Calculated properties

Formula, Case, Method, Remark, Result
monoclinic HfO2, "N_O-Sn_Hf, charge +4, at a 3-fold site of O, C1 symmetry, local vibrational mode: the 2nd highest of 2, an asymmetric O-N-O stretch", HSE06 at r2SCAN's lattice, "its lab check passed, but had no case like this", wave number within the harmonic approximation 1019 cm-1
one Cl atom replacing one O atom in amorphous In-Ga-Zn oxide (In:Ga:Zn atomic ratio 1:1:4), mean over sites, HSE06 (relaxed in HSE06), a learned potential made the glass; not checked against measurements; the sites that gave a value needn't be typical, "energy of the oxygen vacancy filling reaction with half a molecule of Cl2 (defect charge 0 unfilled and +1 filled, Fermi level at the conduction band minimum, negative if favoured) -1.76 eV; energy of the oxygen vacancy filling reaction with half a molecule of Cl2 (defect charge +2 unfilled and +1 filled, Fermi level at the conduction band minimum, negative if favoured) -2.22 eV"
bare AlN(10-10), "surface Al atom (bonded to 3 N, and to S of the adsorbate; 0.1 Å above the adsorbate-free surface's top heavy atom) beside reacted H2S (split into SH (on Al) and H (on N)), coverage 1.08 per nm²", r2SCAN+rVV10, other products may be lower, distance from Al to its nearest bonded N neighbour 1.88 angstrom; maximum Al–N bond length 1.92 angstrom; length of the Al-S bond to the adsorbed species 2.24 angstrom
amorphous Si3N4 with 4.3 NH2 and 4.3 NH per nm², "reaction Hhfac → C5HO2F6* + H* (Hhfac = hexafluoroacetylacetone (enol)), 1.16 nm² cell, gas at 10 Pa", transition-state theory on r2SCAN+rVV10, this method missed its lab check on sticking probabilities; its edge-sharing tetrahedra may be unusually reactive; no saddle was found; one patch of a glass that a learned potential made; the slab has a lower form, "log10 of the forward rate per site in s⁻¹ at 250 °C, ignoring the reverse reaction 4.2"
rutile SnO2, "Ca_Sn, charge -2, no free-carrier scattering, 1e20 defects/cm³", r2SCAN + T-matrix and Boltzmann transport, this method missed its lab check on dopants that give free carriers; the defect's scattering is probably a little low, mean phonon-defect scattering rate at 1.5 THz (force-constant perturbation only) 0.74 ns⁻¹; mean phonon-defect scattering rate at 2 THz (force-constant perturbation only) 4.7 ns⁻¹; mean phonon-defect scattering rate at 3 THz (force-constant perturbation only) 52 ns⁻¹; mean phonon-defect scattering rate at 4 THz (force-constant perturbation only) 61 ns⁻¹; mean phonon-defect scattering rate at 6 THz (force-constant perturbation only) 100 ns⁻¹; mean phonon-defect scattering rate at 8 THz (force-constant perturbation only) 92 ns⁻¹
the reaction MoF6* + B* → MoF5* + BF* on Mo(110) precovered with 23.2 B per nm², 1.12 nm² cell, r2SCAN+rVV10//rev-vdW-DF2, "the same calculation in rev-vdW-DF2 missed its lab check on clean surfaces' barriers; only an estimate, as no saddle converged; it binds differently on the clean surface; the top lies below the separated reactants or products", "change in transition-state energy from the clean surface, with both energies relative to the gas 0.64 eV"
gaseous tert-butanethiol (tBuSH), "C atom (bonded to 3 C and S), isolated molecule", r2SCAN ΔSCF on r2SCAN+rVV10 geometries, -, "C 1s binding energy (referenced to the vacuum level, calibrated to one measured line) 291.52 eV; XPS chemical shift of C 1s vs. C bonded to 4 H in CH4(g) 0.68 eV; ΔBE_initial(C 1s) vs. C bonded to 4 H in CH4(g) 1.99 eV; final-state contribution to the C 1s core-level shift relative to C bonded to 4 H in gas-phase CH4 -1.31 eV"
amorphous In-Ga-O with In:Ga = 3:1, "O atom (bonded to 3 In and 1 Ga at 2.02 to 2.13 Å), defect-free, quenched sample 1", r2SCAN meta-GGA, such values missed their lab check; a learned potential made the glass, ¹⁷O quadrupolar coupling constant C_Q 0.43 MHz; EFG tensor asymmetry 0.83
CHCHCCHCHC(a) → CCHCHC(a) + C2H2(a) on the tungsten (110) surface, -, optB88-vdW//rev-vdW-DF2, the same calculation in rev-vdW-DF2 missed its lab check, transition-state energy relative to the adsorbed reactant 0.39 eV
interstitial H near the interface of Al2O3 on GaN(0001), "5.1 Å into the GaN from interface 2, the N face, (000-1), of GaN against Al2O3, bonded to 1 N at charge +1, bonded to 3 Ga at charge -1", HSE06 hybrid DFT, one site in one model, "net spin polarization N↑ − N↓ in charge state 0 1 μ_B; IAO charge of the H atom, charge state 0 0.05 e; Hirshfeld spin moment of the H atom carrying the most spin, charge state 0 0.35 μ_B"
gaseous GaClBr⁺, "singlet, cation of: bromochlorogallium", ωB97X-D3(BJ), -, zero-point vibrational energy 0.069 eV
cyclo[C(C)CHCHCHCH] adsorbed on Rh(111), -, rev-vdW-DF2, -, "shortest interfacial C–Rh bond, adsorbate C to surface Rh 1.96 angstrom; maximum C–C bond distance in the adsorbate 1.49 angstrom"
rutile TiO2, F_i, HSE06 hybrid DFT, -, nearest-neighbor F-Ti distance (charge state -1) 2.11 angstrom
gas-phase ion-pair formation e⁻ + tBuCl → tBu⁺ + Cl⁻ + e⁻, parent molecule: tert-butyl chloride, B2GP-PLYP-D3(BJ)//ωB97X-D3(BJ), not checked against measurements, thermodynamic threshold (T = 0 K) 6.71 eV
SiH3SiH2* → SiH3* + SiH2* on the Si-terminated ZrSi2(021) surface (c < a < b), -, harmonic transition-state theory on r2SCAN+rVV10//rev-vdW-DF2, the same calculation in rev-vdW-DF2 missed its lab check on barriers, "log10 of the forward rate constant in s⁻¹ at 200 °C 7.7; log10 of the forward rate constant in s⁻¹ at 300 °C 8.6; log10 of the forward rate constant in s⁻¹ at 400 °C 9.2; log10 of the site-normalized backward rate constant in s⁻¹ at unit coverages, 300 °C 0.9"
gas-phase dissociative electron attachment e⁻ + BH2(OSiMe3) → BH2 + OSiMe3⁻, -, r2SCAN-D4//ωB97X-D3(BJ), not checked against measurements, thermodynamic threshold (T = 0 K) 3.46 eV